hydroxylated monoclinic HfO2(-111) surface (2.3 terminal OH/nm², 2.3 bridging OH/nm²), surface Hf atom (bonded to 6 O, and to F of the adsorbate; 1.6 Å below the adsorbate-free surface's top heavy atom; one of 2 alike) beside intact adsorbed MoF6, coverage 0.76 per nm² / PBEsol ΔSCF on r2SCAN+rVV10 geometries (remark: its lab check passed, but had no case like this; partly dissociated, with a bond stretched by over 18%; its calibration, in a metal, may not carry over; less sure for a transition metal in a compound) / core-level Hf 4f7/2 binding energy (from the vacuum level of the adsorbate-free surface, calibrated to one measured line) 21.22 eV